Calculated properties

Calculations on tetragonal Zr-Pd-Al compound Zr3Pd2Al (P4/mmm) with DFT-PBEsol yield an elastic stiffness coefficient c33 of 202.6 GPa, an elastic stiffness coefficient c44 of 80.03 GPa, a VRH Poisson's ratio of 0.334, a polycrystalline longitudinal sound velocity of 5.016 km s⁻¹, a transverse acoustic velocity vT in polycrystalline form of 2.506 km s⁻¹ and a Debye temperature from elastic constants of 319.7 K.
With DFT-PBEsol, we obtain for hexagonal TaMo2CN2 (P-6m2) an elastic stiffness coefficient c33 of 858.9 GPa, an elastic stiffness coefficient c44 of 222.1 GPa, a VRH Poisson's ratio of 0.229, a polycrystalline longitudinal sound velocity of 7.912 km s⁻¹, a transverse acoustic velocity vT in polycrystalline form of 4.689 km s⁻¹ and a Debye temperature from elastic constants of 712.5 K.
With DFT-PBEsol, we obtain for tetragonal CaMg2CdTe2Se2 (I4/mmm) an elastic stiffness coefficient c33 of 105.4 GPa, an elastic stiffness coefficient c44 of 26.50 GPa, a frequency of the highest optical mode at Γ in the computed cell of 210.4 1/cm, a VRH Poisson's ratio of 0.263, a polycrystalline longitudinal sound velocity of 4.328 km s⁻¹ and a transverse acoustic velocity vT in polycrystalline form of 2.455 km s⁻¹.
With DFT-PBEsol, we obtain for tetragonal strontium cobalt silicide (SrCoSi) (P4/nmm) an elastic stiffness coefficient c33 of 37.81 GPa, an elastic stiffness coefficient c44 of 21.75 GPa, a VRH Poisson's ratio of 0.197, a polycrystalline longitudinal sound velocity of 4.331 km s⁻¹, a transverse acoustic velocity vT in polycrystalline form of 2.662 km s⁻¹ and a Debye temperature from elastic constants of 312.6 K.
With DFT-PBEsol, we obtain for hexagonal zirconium molybdenum nitride (ZrMo2N3) (P6_3/mcm) an elastic stiffness coefficient c33 of 758.1 GPa, an elastic stiffness coefficient c44 of 234.8 GPa and a VRH Poisson's ratio of 0.269.
With DFT-PBEsol, we obtain for trigonal lanthanum yttrium oxide (La2YO3) (P-3m1) an elastic stiffness coefficient c33 of 200.5 GPa, an elastic stiffness coefficient c44 of 98.80 GPa, a VRH Poisson's ratio of 0.272, a polycrystalline longitudinal sound velocity of 5.758 km s⁻¹, a transverse acoustic velocity vT in polycrystalline form of 3.225 km s⁻¹ and a Debye temperature from elastic constants of 428.8 K.
Calculations on trigonal Y-Zn-Al compound Y3ZnAl2 (P-3m1) with DFT-PBEsol yield an elastic stiffness coefficient c33 of 160.1 GPa, an elastic stiffness coefficient c44 of 36.45 GPa, a VRH Poisson's ratio of 0.253, a polycrystalline longitudinal sound velocity of 5.099 km s⁻¹, a transverse acoustic velocity vT in polycrystalline form of 2.933 km s⁻¹ and a Debye temperature from elastic constants of 344.1 K.
With DFT-PBEsol, we obtain for rhombohedral V-Mo compound V3Mo2 (R-3m) an elastic stiffness coefficient c33 of 287.2 GPa, an elastic stiffness coefficient c44 of 99.92 GPa, a VRH Poisson's ratio of 0.353, a polycrystalline longitudinal sound velocity of 6.314 km s⁻¹, a transverse acoustic velocity vT in polycrystalline form of 3.009 km s⁻¹ and a Debye temperature from elastic constants of 419.9 K.
With DFT-PBEsol, we obtain for LiFeTi2O6 (R3) (remark: not the ground state) an elastic stiffness coefficient c33 of 247.5 GPa, an elastic stiffness coefficient c44 of 57.67 GPa, a largest on-site spin moment of 3.813 Bohr magnetons, a VRH Poisson's ratio of 0.300, a polycrystalline longitudinal sound velocity of 7.705 km s⁻¹ and a transverse acoustic velocity vT in polycrystalline form of 4.119 km s⁻¹.
With DFT-PBEsol, we obtain for tetragonal Ni-Cu-Al compound NiCu2Al (I4/mmm) an elastic stiffness coefficient c33 of 218.2 GPa, an elastic stiffness coefficient c44 of 86.54 GPa and a VRH Poisson's ratio of 0.348.
Calculations on B5N2P2As (I-4m2) with DFT-PBEsol yield an elastic stiffness coefficient c33 of 432.6 GPa, an elastic stiffness coefficient c44 of 200.2 GPa, a VRH Poisson's ratio of 0.161 and a calculated Vickers hardness (empirical relation) of 27.21 GPa.
Calculations on trigonal Ca-Mg-Ag compound Ca2MgAg3 (P-3m1) with DFT-PBEsol yield an elastic stiffness coefficient c33 of 82.71 GPa, an elastic stiffness coefficient c44 of 9.05 GPa, a VRH Poisson's ratio of 0.372, a polycrystalline longitudinal sound velocity of 3.532 km s⁻¹, a transverse acoustic velocity vT in polycrystalline form of 1.593 km s⁻¹ and a Debye temperature from elastic constants of 190.7 K.
Calculations on rhombohedral Pb2Sn2SeTe3 (R3m) with DFT-PBEsol yield an elastic stiffness coefficient c33 of 68.83 GPa, an elastic stiffness coefficient c44 of 48.29 GPa and a VRH Poisson's ratio of 0.244.
Calculations on tetragonal Au-In compound Au2In (I4/mcm) with DFT-PBEsol yield an elastic stiffness coefficient c33 of 117.4 GPa, an elastic stiffness coefficient c44 of 26.37 GPa, a VRH Poisson's ratio of 0.362, a polycrystalline longitudinal sound velocity of 3.284 km s⁻¹, a transverse acoustic velocity vT in polycrystalline form of 1.526 km s⁻¹ and a Debye temperature from elastic constants of 187.4 K.
Calculations on tetragonal PdCuAsO (P4/nmm) with DFT-PBEsol yield an elastic stiffness coefficient c33 of 101.4 GPa, an elastic stiffness coefficient c44 of 6.99 GPa, a VRH Poisson's ratio of 0.423, a polycrystalline longitudinal sound velocity of 4.191 km s⁻¹, a transverse acoustic velocity vT in polycrystalline form of 1.528 km s⁻¹ and a Debye temperature from elastic constants of 203.9 K.
With DFT-PBEsol, we obtain for tetragonal Ru-Co-Ni-Al compound Ru3CoNiAl5 (P4mm) an elastic stiffness coefficient c33 of 338.0 GPa, an elastic stiffness coefficient c44 of 125.2 GPa, a VRH Poisson's ratio of 0.265, a polycrystalline longitudinal sound velocity of 6.918 km s⁻¹, a transverse acoustic velocity vT in polycrystalline form of 3.915 km s⁻¹ and a Debye temperature from elastic constants of 557.5 K.